DFT results

formula & symmetry & system & functional & remark & result \\
\hline
4H-silicon carbide & P6₃mc, No. 186 & H at an interstitial site, minimum-energy configuration at every charge state & HSE06 & not checked against measurements & trace of the relaxation volume tensor for q = -1, E_F at the VBM 2.6 Å3; relaxation volume (charge state -1, electron reservoir at the CBM) 2.3 Å3; biaxial strain coefficient of the formation energy ((001) plane, tensile strain positive) in charge state -1, Fermi energy at the valence-band maximum -30 meV/%; dE_f/dε (uniaxial stress ∥ [100], tensile ε > 0, q = -1, E_F = E_VBM) -12 meV/% \\
solute C₂H₂O₄ in liquid H2O & - & singlet, protonated at carboxyl O ×2; ligand, in any protonation state: oxalate & B3LYP-D4/C-PCM with 12 explicit outer waters & - & mean count of donated hydrogen bonds to outer-sphere water 2; ⟨n_HB⟩ accepted from outer-shell waters 3 \\
gaseous Sc(SH) & - & name: (sulfanyl)scandium & ωB97X-D3(BJ) & a ground state's spin is unsure & ω_1 (harmonic, 3 modes in ascending order) 372 cm^-1; ω_2 (harmonic, 3 modes in ascending order) 475 cm^-1; ω_3 (harmonic, 3 modes in ascending order) 2679 cm^-1 \\
gas-phase reaction IrCp(CO)(N2) → IrCp(CO) + N2 & - & - & ωB97M(2)//PBE0-D3(BJ) & not checked against measurements; a ground state's spin is unsure & bond dissociation enthalpy at 298 K 142.5 kJ/mol \\
(11-25)[1-100] symmetric tilt grain boundary of hcp Ti & - & - & r2SCAN & a lower structure may exist; may depend on the cell's size & smallest distance between two Ti atoms 2.54 Å \\
HfCp(NMe2)3 adsorbed on bare β-Ga2O3(010) & - & associative (non-dissociative) adsorption at 0.73 nm⁻² & rev-vdW-DF2//r2SCAN+rVV10 & not checked against measurements; partly dissociated, with a bond stretched by over 18%; the surface is metastable, as it has a lower form; a bond of the surface opens & energy of adsorption, negative when adsorption is favorable -3.44 eV \\
W & Im-3m & jump of one solute Sb atom into a neighboring W vacancy, 2.74 Å jump with fractional vector 0.5, 0.5, 0.5 & LAK + a wind-force scattering model & the same calculation in r2SCAN missed its lab check; its sign is often wrong in transition metals & electromigration wind-force coefficient K, Z*_wind × ρ, with j parallel to the jump vector (negative = force in the direction of electron flow) 49 micro-ohm cm \\
gas-phase reaction RuO3 → RuO2 + O & - & - & a collision-limit estimate on CCSD(T)//PBE0-D3(BJ) & not checked against measurements & upper bound on log10(k∞/s⁻¹) at 200 °C -31.0; upper bound on log10(k∞/s⁻¹) at 300 °C -22.6; upper bound on log10(k∞/s⁻¹) at 400 °C -16.7 \\
non-crystalline In–Ga–Zn oxide with [In]:[Ga]:[Zn] = 2:2:1 & - & Ga atom (bonded to 4 O; 2.87 Å from the defect) at interstitial H (charge +1; as a hydroxyl; nearest metals Ga at 2.4 Å, Zn at 2.5 Å, Ga at 2.5 Å, Ga at 2.8 Å and In at 2.9 Å) & r2SCAN & not checked against measurements; a learned potential made the glass; includes a lasting rearrangement of the glass; without the cell's charged background, about 0.2 eV higher per unit of positive charge; with the core hole its sign may differ & Ga 1s XPS binding energy shift (initial-state approximation) referenced to the mean of all Ga sites in the defect-free film 0.10 eV; defect-induced initial-state shift in the Ga 1s binding energy of the same atom 0.16 eV \\
Pt(001)/P4mm-PbTiO₃(001)/Pt(001) junction in short circuit & - & 9 cation planes thick, ending in TiO2, fcc Pt strained to fit the film, abrupt single-domain model & r2SCAN+rVV10 & not checked against measurements & mean out-of-plane polar cation–anion displacement δ_z in the bulk crystal 0.41 Å \\
monoclinic hafnia & - & Zr atom occupying a Hf lattice site, uncharged & HSE06 & - & nearest-neighbor Zr–O distance 2.04 Å; k_stretch(Zr–O) for the nearest O 7.1 eV/Å²; Zr–O distance to the 2nd nearest O atom 2.05 Å; radial Zr–O force constant k_r (2nd closest neighbouring O atom) 6.3 eV/Å²; Zr–O distance (3rd to 4th nearest O atoms) 2.14 Å; radial force constant per pair for the 3rd to 4th shortest Zr–O distances 3.9 eV/Å² \\
otherwise hydrogen-covered germanium (110) surface & - & reaction Cl* + H* → HCl(g) (recombinative desorption) at two bonded surface atoms (Ge-Cl and Sn-H), periodic surface cell, 1.36 nm² & HSE06-D3(BJ)//r2SCAN+rVV10 with a CCSD(T) cluster correction & not checked against measurements & energy change of reaction, final state = separated products 1.65 eV; ΔE(ads. products), pre-desorption reaction energy 1.41 eV; energy of desorption of the gaseous product 0.24 eV \\
gaseous GeHI⁻ & - & doublet, anion of: iodogermylene & ωB97X-D3(BJ) & - & ZPE correction 0.163 eV \\
SiCl₂OC(CH₃)(CHC(CH₃)(O))(ads) → acac(ads) + SiCl₂(ads) on CoSi(100) (Co/Si-terminated) & - & acac: acetylacetonate & optB88-vdW//rev-vdW-DF2 & the same calculation in rev-vdW-DF2 missed its lab check; the top lies below the separated reactants or products & energy barrier for the surface reaction from the adsorbed initial state 0.72 eV \\
amorphous TiO2 & - & reaction Ti-O + H2O → Ti-OH + H-O of one molecule with one Ti-O bond, at one 1.77 Å bond picked as typical, with the attacked Ti bonded to 6 O, and the leaving O to 2 Ti at an angle of 155° to the bond, with the molecule beside it, before it reacts & r2SCAN+rVV10 & a learned potential made the glass; other bonds change too & Ti–O distance (attacked atom to leaving atom) 1.80 Å; distance between the attacked Ti and the O of the molecule 3.25 Å; O–H distance (O from the molecule, H the transferred atom) 1.02 Å; separation between the departing oxygen and the hydrogen being transferred 1.42 Å \\
beta-triniobium octabromide & - & - & r2SCAN+rVV10//rev-vdW-DF2 & not checked against measurements; open d shells are described poorly without a U & ΔH_f(298 K) from Nb(s) and Br₂(g, 1 bar), harmonic approximation -1.334 eV per atom \\